Computed values

[MACE-MPA-0 (machine-learned potential)] Al2 Ba3 Ge1 Si1 (#15): formation energy = -0.4 eV/atom
[mBEEF] S3 Sc1 Zr1 (#188): formation energy = -1.9 eV/atom